Simulation summary

At the r2SCAN+rVV10 level, Sr2Ni (C2/m) shows a mean Bader charge (Sr) of 0.73 e and a mean Bader charge (Ni) of -1.46 e.
At the r2SCAN level, HoPS (Pnma) shows an electron polaron mass of 0.33 m_e.
At the r2SCAN level, Ca2Ni4RhSb3 (P-4m2) shows a bulk over shear modulus of 4.69.
At the r2SCAN + SOC level, ZnSnO2 (C2/m) shows a undoped conductivity over relaxation time (best conducting, 900 K) of 0.00012 ×10¹⁸ per Ω m s, a undoped conductivity over relaxation time (second, 900 K) of 0.00011 ×10¹⁸ per Ω m s and a undoped conductivity over relaxation time (third, 900 K) of 5.7e-05 ×10¹⁸ per Ω m s.
At the r2SCAN+rVV10 level, BaIrGe (P4/nmm) shows a volume of 28 Å³/atom.
At the HSE06 level, TlBaFe2Cl8 (C2/m) shows a theoretical band gap of 0.2 eV.
According to r2SCAN, CaNb2O4 (Pbcm) has an electron polaron mass of 1.4 m_e.
According to r2SCAN, CoRhCuGe (F-43m) has a fastest magnon speed of 98 km/s.
At the HSE06 level, monoclinic copper(II) oxide (C2/c) (remark: in its own antiferromagnetic order) shows a net moment of 0.0 μB/atom.
At the r2SCAN with HSE06 band edges level, the C_O defect in Zr3O3N2 (Cmcm) (Wyckoff position 4c at (0, 0.75, 0.25), growth conditions giving the defect its lowest formation energy) (remark: further charges may be stable) shows a formation energy with Fermi level at valence band top (charge +2) of 0.04 eV.
At the r2SCAN level, Ru3Ti on amorphous SiO2 (remark: a learned potential made the glass) shows a unrelaxed work of separation of 1.360 J/m².
According to r2SCAN + SOC, Ni2Pd3Au (P4/mmm) has a magnetic anisotropy constant of -0.32 MJ/m³ and a magnetic anisotropy energy of -0.085 meV per magnetic atom.
At the r2SCAN level, Mg3Pt3CuZn2 (P-62m) shows a daylight through a 10 nm film of 28 %.
At the r2SCAN level, ZrFeIr (Imma) shows a field gradient Vzz (Ir) of -21.2 ×10²¹ V/m², a field gradient's asymmetry (Ir) of 0.23, a quadrupole coupling size (Ir) of 417 MHz and a highest NQR line (Ir) of 211 MHz.
According to r2SCAN, Ir-193 Mossbauer data on Zr2IrSi (Amm2) has a quadrupole splitting (Ir) of 3.28 mm/s, a field gradient Vzz (Ir) of 20.5 ×10²¹ V/m² and a field gradient's asymmetry (Ir) of 0.50.
According to r2SCAN, V2WFe (P4/mmm) (remark: metallic, and in good metals electrons carry most of the heat) has a minimum lattice thermal conductivity of 1.0 W/(m K).
As measured, RhAsS (phase not stated) has a band gap of 1.2 eV. According to GW (G0W0@r2SCAN), RhAsS (Pca21) has a theoretical band gap of 1.6 eV.
At the r2SCAN with HSE06 band edges level, Co on Al's site in kyanite-type Al2GeO5 (P-1) (site 2i at 0.04 0.32 0.3, in the growth that favours it most) shows a formation energy with Fermi level at valence band top (charge +2) of -0.75 eV, a formation energy with Fermi level at valence band top (charge +1) of -1.30 eV and a formation energy with Fermi level at valence band top (charge 0) of 0.19 eV.
At the r2SCAN level, LiPuAsO (P4/nmm) shows an energy above hull of 7 meV/atom.
At the r2SCAN with HSE06 band edges level, the Fe_Ga defect in GaAl2N3 (Cc) (in the growth environment that most promotes this defect) shows a formation energy with Fermi level at valence band top (charge +3) of 0.15 eV, a formation energy with Fermi level at valence band top (charge +2) of 0.11 eV and a formation energy with Fermi level at valence band top (charge +1) of 0.48 eV.
According to r2SCAN, La2AlGe (Amm2) has a quadrupole coupling size (Ge) of 16.3 MHz and a highest NQR line (Ge) of 2.63 MHz.
According to r2SCAN, Ca2Ni4IrSb3 (P-4m2) has an elastic constant (C44) of 16.8 GPa.
At the r2SCAN+rVV10 level, the 197Au Mössbauer spectrum of AuAsO2 (C2) shows a quadrupole splitting (Au) of -4.42 mm/s, a field gradient Vzz (Au) of -41.3 ×10²¹ V/m² and a field gradient's asymmetry (Au) of 0.23.
According to r2SCAN + SOC, Y2Fe2Ir3B4 (Fmmm) has a magnetic anisotropy constant of 2.00 MJ/m³ and a magnetic anisotropy energy of 0.92 meV per magnetic atom.
At the r2SCAN level, Bi2MgIrO6 (P21/c) shows a field gradient Vzz (Ir) of -20.6 ×10²¹ V/m², a field gradient's asymmetry (Ir) of 0.53, a quadrupole coupling size (Ir) of 407 MHz and a highest NQR line (Ir) of 213 MHz.
At the HSE06 level, the V_S defect in Ir2S3 (iridium sesquisulfide) (Pbcn) (direct coordinates 0 0.55 0.25, Wyckoff symbol 4c) shows a transition level above valence band (0/-1) of 1.25 eV, a transition level below conduction band (0/-1) of 0.53 eV, a transition level above valence band (-1/-2) of 1.41 eV and a transition level below conduction band (-1/-2) of 0.37 eV.
According to r2SCAN, Ca2Mg3Pt2 (C2/m) has a field gradient Vzz (Pt) of -11.6 ×10²¹ V/m² and a field gradient's asymmetry (Pt) of 0.92.
According to r2SCAN, Au-197 Mossbauer data on NiAuAl (I4mm) has a quadrupole splitting (Au) of -1.37 mm/s, a field gradient Vzz (Au) of -13.0 ×10²¹ V/m² and a field gradient's asymmetry (Au) of 0.00.
At the r2SCAN level, Ir-193 Mossbauer data on RuIrPdPt (P4mm) shows a quadrupole splitting (Ir) of 0.06 mm/s, a field gradient Vzz (Ir) of 0.36 ×10²¹ V/m² and a field gradient's asymmetry (Ir) of 0.00.
At the r2SCAN+rVV10 level, GeAsSe (Pnna) shows a rms displacement at 298 K (Ge, a) of 0.095 Å, a rms displacement at 298 K (Ge, b) of 0.097 Å, a rms displacement at 298 K (Ge, c) of 0.131 Å, a rms displacement at 298 K (As, a) of 0.103 Å, a rms displacement at 298 K (As, b) of 0.106 Å and a rms displacement at 298 K (As, c) of 0.123 Å.
At the r2SCAN level, LaRh2PtB (P4/mmm) shows a field gradient Vzz (Rh) of -3.58 ×10²¹ V/m².
According to r2SCAN with HSE06 band edges, the S_Zn defect in Zn2OS (I-42d) (in the growth environment that most promotes this defect) (remark: further charges may be stable) has a formation energy with Fermi level at valence band top (charge +2) of 1.14 eV.